F-covered InP(110) at a coverage of 16.3 F atoms/nm², starting from the clean surface, removal of one surface atom as InF(g), surface area of 1.47 nm² per cell / rev-vdW-DF2//r2SCAN+rVV10 (remark: not checked against measurements; a rebuilt layer, which a real surface needn't reach; an upper bound) / lowest removal energy found among the sites, with any ligands supplied by the surface 3.63 eV
SiCH3 adsorbed on Si/Ti-terminated C54-TiSi2(131) (axes a < b < c) / r2SCAN+rVV10//rev-vdW-DF2 (remark: the same calculation in rev-vdW-DF2 missed its lab check) / E_f [CH4(g)/SiH4(g)/H2(g) reference] -0.84 eV
reactant-side complex on the gas-phase abstraction pathway from RuH2(PF3)4 + H to RuH(PF3)4 + H2, multiplicity = 2 / ωB97M-V//ωB97X-D3(BJ) (remark: not checked against measurements) / relative enthalpy at 298 K (vs. separated reactants) -0.3 kJ/mol
rutile germania, chromium replacing germanium, spin-polarized, total moment 2 μB at charge state 0 and 3 μB at charge state -1 / HSE06 (remark: such energies were too low in their lab check) / vertical luminescence energy for conduction-band electron capture, initial defect charge 0 1.35 eV / vertical optical transition energy for electron ionization at q = -1 3.09 eV / vertical transition energy for radiative hole capture, initial charge state -1 0.68 eV / vertical optical ionization energy, hole to the valence band, initial charge state 0 2.42 eV